baddeleyite-type hafnia, N interstitial, charge 0, spin 1/2, about C1 symmetry, nucleus: O with 3 Hf at 2.04 to 2.11 Å, 3.18 Å from the atom with the most spin / DD-PBE0 on HSE06 geometries (remark: the sign means little, as η is near 1) / CQ(¹⁷O): 1.01 MHz
hexagonal molybdenum phosphide (No. 187), free-standing (0001) slab, 1.75 nm thick,, 11 atomic layers, Mo-terminated on both sides, ordered O adlayer of 5.5 atoms/nm² on the top surface, T = 300 K, transport along [11-20] / PBEsol + non-self-consistent spin-orbit coupling on rescaled r²SCAN geometries (remark: not checked against measurements) / ballistic conductance per unit width for a Fermi level shift of -0.2 eV: 11.9 G₀/nm / ballistic conductance per unit width for a Fermi level shift of -0.1 eV: 11.5 G₀/nm / ballistic conductance per unit width for a Fermi level shift of +0.1 eV: 11.5 G₀/nm / ballistic conductance per unit width for a Fermi level shift of +0.2 eV: 11.2 G₀/nm